Computed values

| formula | symmetry | system | theory | remark | result |
|---|---|---|---|---|---|
| tetragonal Ta4C | I41/amd, #141 | - | DFT-r2SCAN | - | crystal density 15.65 g/cc; mean nearest-neighbor separation 2.201 Å; unit-cell edge length a 7.167 Å; length of lattice vector c 6.079 Å; mean first-shell distance at the Ta site 2.201 Å |
| monoclinic CdZn5SSe5 | Cm, #8 | - | DFT-PBEsol | - | compression modulus 64 GPa |
| Na2ScGaS4 | I-4 | - | DFT-PBEsol | - | formation enthalpy -1.23 eV atom⁻¹ |
| AuIrSe2 | R-3m | - | DFT-PBEsol | - | elastic-constant Debye temperature TD 201.1 K |
| orthorhombic ZrPb | Cmcm, #63 | - | HSE12s | - | theoretical bandgap 0.00 eV |
| orthorhombic LuInO3 | Imma, #74 | - | DFT-r2SCAN | - | volume per atom 13.2 Å³/atom |
| tetragonal CuAl3As2Te2 | P-4m2, #115 | on the lattice of CuGa3As2Te2 | DFT-HSE06 | - | lowest optical-branch frequency at the BZ center (negative for an imaginary mode) 52.79 cm⁻¹ |
| Zr2Ti2SnSb | I4mm | on the lattice of Zr2Ti2BiSb | PET-OMAD-S (machine-learned potential) | without LO-TO splitting | highest phonon wavenumber at q = 0 (without LO–TO splitting) 276 cm⁻¹ |
| orthorhombic RuRh | Pmma, #51 | - | DFT-HSE06 | - | theoretical bandgap 0.00 eV |
| W2SSe3 | P-1 | - | r²SCAN+rVV10 | - | volume per atom 21.1 Å³/atom |
| TaNbCu3Al3 | P4mm | +1.5% biaxial strain in the (001) plane | DFT-r2SCAN | - | lowest optical-branch frequency at the BZ center (negative for an imaginary mode) 112.9 cm⁻¹ |
| orthorhombic SrCaMgAs2 | Cmc21, #36 | - | DFT-PBEsol | - | electron band mass 0.31 mₑ |
| monoclinic LaS2 | C2/m, #12 | - | DFT-r2SCAN | without LO-TO splitting | highest phonon wavenumber at q = 0 (without LO–TO splitting) 445 cm⁻¹ |
| orthorhombic CsRbLi2Hg2S4 | Cmm2, #35 | - | GW (G0W0 from PBEsol) | - | theoretical bandgap 3.79 eV |
| orthorhombic Zr2Ta2CoIrSi4 | C222, #21 | - | MACE-MPA-0 (machine-learned potential) | - | G_Hill 52.31 GPa; isotropic Young's modulus in the Voigt–Reuss–Hill (VRH) scheme 142.7 GPa; highest phonon frequency at q = 0 for the cell used in the calculation 492.0 cm⁻¹; Poisson's ratio from the Hill-averaged bulk and shear moduli 0.364; vL (polycrystal) 5.138 km/s; transverse elastic wave velocity in the polycrystal 2.377 km/s |
| orthorhombic Rb3ClI2 | Immm, #71 | - | r²SCAN+D3(BJ)-ATM | - | volume per atom 44.6 Å³/atom |
| monoclinic Ca3ZnO4 | Pm, #6 | - | DFT-r2SCAN | - | volume per atom 15.3 Å³/atom |
| ZrHf2B6 | P6/mmm | - | r²SCAN+D3(BJ)-ATM | - | formation enthalpy -1.09 eV atom⁻¹ |
| Al6P2AsSb3 | P3m1 | -3% biaxial strain in the (11-20) plane | DFT-HSE06 | - | theoretical Eg^dir 0.564 eV; energy difference ΔE with respect to the unstrained lattice 20.11 meV/atom; mean in-plane normal stress in the tension-positive convention -4.257 GPa |
| PbSe2 | Fd-3m | - | DFT-HSE06 | - | formation enthalpy -0.02 eV atom⁻¹ |
| stannite Ag2ZnSiSe4 | - | - | DFT-PBEsol | - | highest phonon frequency at q = 0 for the cell used in the calculation 400.7 cm⁻¹ |
| BaAu2P4 | Fddd | +1% biaxial strain in the (010) plane | HISS | without LO-TO splitting | highest phonon wavenumber at q = 0 (without LO–TO splitting) 493 cm⁻¹ |
| cubic ordered Mg0.25Cd0.75Te | P-43m, #215 | - | DFT-r2SCAN | - | lowest optical-branch frequency at the BZ center (negative for an imaginary mode) 35.82 cm⁻¹; lattice thermal conductivity (κxx + κyy + κzz)/3 at 300 K 5.234 W/mK; directionally averaged lattice thermal conductivity at 300 K without isotope scattering 5.314 W/mK |
| Cs2NaLiMn2Te4 | C222 | - | DFT-r2SCAN | not the ground state | formation enthalpy -1.05 eV atom⁻¹ |
| Ti6HfAl | P-6m2 | - | DFT-PBEsol | - | formation enthalpy -0.07 eV atom⁻¹ |
| ScAlN2 | I41/amd | +1.5% biaxial strain in the (001) plane | optPBE-vdW | - | volume per atom 10.4 Å³/atom |
| rhombohedral Sc2SbS | R-3m, #166 | - | SOGGA | without LO-TO splitting | highest phonon wavenumber at q = 0 (without LO–TO splitting) 317 cm⁻¹ |
| rock-salt InAs | Fm-3m, #225 | -1% biaxial strain in the (001) plane | DFT-PBEsol | - | near-Fermi-level density of states (DOS, window half-width ≈ 0.2 eV) 0.551 states/eV per atom; average Fermi velocity 8.553 10⁵ m/s; energy difference ΔE with respect to the unstrained lattice 2.727 meV/atom; mean in-plane normal stress in the tension-positive convention -1.958 GPa |
| hexagonal BaNiIn | P-6m2, #187 | - | DFT-PBEsol | - | volume per atom 27.3 Å³/atom |
| tetragonal Pb4CdS3Se2 | I4mm, #107 | - | DFT-r2SCAN | - | harmonic average of the effective mass of holes over crystal directions 0.247 mₑ |
| trigonal Te | P3121, #152 | +1.5% shear strain between [0001] and [1-100] | PET-OMat-S (machine-learned potential) | - | energy difference ΔE with respect to the unstrained lattice 0.526 meV/atom; shear stress component 0.334 GPa |
| V3W | Cmcm | - | DFT-r2SCAN | - | volume per atom 13.9 Å³/atom |